According to r2SCAN, Hg₃Zn₃Ni₈Ge₂ (space group Amm2) has an average nearest-neighbor distance around Hg (CN = 12) of 2.751 angstrom.
At the PET-MAD-S 1.6 (machine-learned potential) level, RbFr₄Br₅ (space group Immm) (remark: doubtful: it relaxed to a cell whose proportions differ from the given one's by over 8%) shows an average volume per atom of 49.2 A^3/atom.
According to HISS, the (110) surface of Sc3GaO (space group Cmcm) (12.7 Å film) has a computed electronic band gap of 0.00 eV.
At the PBEsol level, a neutral silicon-site vacancy (site 2 of 2) in Ge₃Si₂ (space group I4̄m2) (30-site supercell, μ_Si at the Si-rich limit) shows a formation energy of 2.64 eV.
According to PBEsol, the (110) surface plane of ZnAuPdMg (space group F4̄3m) (film thickness 6.6 Å) has an E_vac − E_F of 4.42 eV.
At the LDA level, the (001) surface plane of PdSe₂ (palladium diselenide) (space group Pa3̄) (film thickness 9.3 Å) shows a DOS within ~0.2 eV of E_F of 0.467 states/eV per atom.
At the LDA level, the (100) surface plane of SrBaSi (space group Pnma) (film thickness 16.8 Å) shows a VBM depth below vacuum of 0.78 eV.
At the PBEsol level, a neutral silver antisite on the gold site (next to 8 Ag and 4 Au) in Ag₂Au₃ (space group I4/mmm) (supercell size: 25 atoms) shows a DOS within ~0.4 eV of E_F of 0.245 states/eV per atom.